Computed values

Within r²SCAN+rVV10, the reaction MoCl5 → MoCl4* + Cl* at a full inhibitor layer of butanoic acid (bound by nPrCOOH → C4H7O2* + ½ H2; 5.6 per nm²) on TiN (100), bare (1.78 nm² cell) (remark: an unconfirmed saddle) is found to have an atoms-in-molecules (AIM) charge of the reacting Ti atom at the transition state of 2.05 e, an atoms-in-molecules (AIM) charge of the reacting Mo atom at the transition state of 1.79 e and an atoms-in-molecules (AIM) charge of the reacting Cl atom at the transition state of -0.67 e.

Within r²SCAN+rVV10, the reaction O-H* + TiCl4 → O-TiCl3* + HCl at a full inhibitor layer of acetylacetone (enol) (bound by Hacac + OH* → C5H7O2* + H2O; 2.0 per nm²), less one molecule per cell, on non-crystalline TiO₂ with 4.1 surface OH groups per square nanometer (1.46 nm² cell) (remark: one patch of a glass that a learned potential made) is found to have an atoms-in-molecules (AIM) charge of the reacting Ti atom at the transition state of 2.12 e and an atoms-in-molecules (AIM) charge of the reacting Cl atom at the transition state of -0.58 e.